Computed values

| Compound | Space group | Theory | Result |
|---|---|---|---|
| orthorhombic Ag$_3$PSe$_4$ | Pmn2$_1$ | DFT (r2SCAN) | density 5.71 g/cm³; energy above competing phases 2 meV/atom; cohesive energy 2.92 eV/atom |
| ScIn2Cl5 | C2/c | hybrid DFT (HSE06) | theoretical least direct gap 3.09 eV |
| MgCd2Se2S | Cmc21 | hybrid DFT (HSE06) | volume 26.8 Å³ per atom |
| orthorhombic In$_4$Se$_3$ | Pnnm | DFT (r2SCAN) | density 5.77 g/cm³; energy above competing phases 18 meV/atom; cohesive energy 3.02 eV/atom |
| Rb3BiO3 | P213 | r2SCAN with independent particles and HSE06's gap, at 589 nm | birefringence at 589 nm, if that lies below the direct gap 0.000; refractive index at 589 nm, if that lies below the direct gap 1.84 |
| tetragonal CaHg$_5$In$_2$(100) slab | I4/mmm | DFT (r2SCAN) | work function 3.82 eV |
| rhombohedral ordered CdTe$_{0.75}$S$_{0.25}$(11$\bar{2}$0) slab | R3m | DFT (r2SCAN) | ionization potential 5.63 eV |
| TiCr2 | Fd-3m | DFT (r2SCAN) | formation energy 0.08 eV per atom |